DFT results

DFT-PBEsol predicts that the point defect Hf_Zr in LaZrSi in No. 129 (1 in 8) has a density of electronic states g(E) within roughly 0.4 eV on either side of the Fermi level of 1.140 states/eV per atom. DFT-HSE06 gives the (100) facet of ZrTiAs in No. 139 (7.5 Å film) a density of electronic states g(E) within roughly 0.2 eV on either side of the Fermi level of 0.713 states/eV per atom. DFT-r2SCAN predicts that the point defect V_F (q = 0) (site 1 of 3) in Ruddlesden-Popper K3Ni2F7 (24-atom cell) (remark: not the ground state) has a total spin magnetic moment of the cell of 7 μ_B and a largest local spin magnetic moment μ_spin of 1.766 μ_B. DFT (LDA) predicts that Bi substituting for Sn in SnGe5SeTe5 in Pm (1 in 4) (remark: doubtful: it includes the strain energy of another functional's geometry) has a substitutional energy of 0.67 eV. DFT-r2SCAN gives CsKZnSn in No. 40 an electron effective mass m* of 0.77 m_0. DFT-HSE06 predicts that the point defect V_In (q = 0) (next to 2 As and 2 P) in In4NP2As in No. 25 (32-atom cell, from the pure elements) (remark: doubtful: it includes the strain energy of another functional's geometry) has a formation enthalpy of 4.14 eV. DFT-HSE06 gives the (10-10) facet of Hf6GaSb2 in No. 189 (6.5 Å film) a density of electronic states g(E) within roughly 0.2 eV on either side of the Fermi level of 0.576 states/eV per atom. DFT-PBEsol gives La5YNi4Au4 in No. 2 a volume per atom of 22.5 Å³ per atom. HSE12s gives the (10-10) facet of Sc4RhPt2Zn in No. 166 (5.3 Å film) (remark: doubtful: it includes the strain energy of another functional's geometry) a surface energy γ of 1.54 J/m^2. SevenNet-0 (machine-learned potential) predicts that the point defect V_As (q = 0) (site 2 of 2) in In3PAsSb in No. 6 (24-atom cell, from the pure elements) has a formation enthalpy of 1.59 eV. HSE12+SOC gives the (110) facet of ZrPtPdIn in No. 216 (6.9 Å film) a density of electronic states g(E) within roughly 0.2 eV on either side of the Fermi level of 0.324 states/eV per atom. DFT-PBEsol gives the (110) facet of Nb8In in No. 139 (13.9 Å film) a density of electronic states g(E) within roughly 0.2 eV on either side of the Fermi level of 1.154 states/eV per atom. DFT-HSE06 predicts that a (10-10) film of YZn2Ga (about 7 Å thick (on the ordered crystal's own axes)) has a work function of 2.90 eV. r2SCAN+D3(BJ) gives the point defect C_N (site 3 of 7) in Sc4In3N7 in No. 44 (1 in 14) (remark: doubtful: the moment doesn't fit the electron count, so bands are partly filled on this k-mesh) a total spin magnetic moment of the cell of 0.750 μ_B and a largest local spin magnetic moment μ_spin of 0.291 μ_B. DFT-PBEsol predicts that the (001) facet of Sc3Ag2Ga4 in No. 12 (21.8 Å film) has a density of electronic states g(E) within roughly 0.2 eV on either side of the Fermi level of 0.574 states/eV per atom. rVV10 gives In substituting for Sn (site 1 of 4) in Sn2SSe3 in P3m1 (1 in 12) (remark: doubtful: it relaxed to a cell whose proportions differ from the given one's by over 8%) a substitutional energy of 0.27 eV. DFT-r2SCAN gives the point defect Pd_Ru in Ta3Ru in No. 223 (1 in 8) a lattice parameter along the a axis of 5.139 Å, a mean dopant-site bond length (CN = 12) of 2.902 Å and a change in cell volume per atom of 0.252 %. DFT-HSE06 predicts that the (001) surface of CaPtGe in P21/c (13.9 Å film) has a density of electronic states g(E) within roughly 0.2 eV on either side of the Fermi level of 0.401 states/eV per atom. DFT-r2SCAN predicts that the (010) facet of RbTlCdSe2 in No. 12 (4.4 Å film) has an E_vac − E_CBM of 1.66 eV. MACE-MPA-0 (machine-learned potential) gives Ti4Ni2Al5 in No. 10 (remark: doubtful: it relaxed to a cell whose proportions differ from the given one's by over 8%) a ΔEf of -0.43 eV/atom. rVV10 predicts that a two-dimensional crystal of ordered W0.5Mo0.5Se0.5Te1.5 in No. 31 (2 layers) (remark: doubtful) has a VBM depth below vacuum of 5.14 eV. BEEF-vdW predicts that the (100) facet of VCoGe in No. 62 (6.0 Å film) has a density of electronic states g(E) within roughly 0.2 eV on either side of the Fermi level of 0.846 states/eV per atom. DFT-PBEsol predicts that Ca2Ru2BC in No. 99 has a B0 of 35 GPa. DFT-r2SCAN predicts that a (0001) film of Mg2Sc3Pd4 (about 9 Å thick (on the ordered crystal's own axes), with Hf for the outermost Sc) has a density of electronic states g(E) within roughly 0.2 eV on either side of the Fermi level of 0.785 states/eV per atom.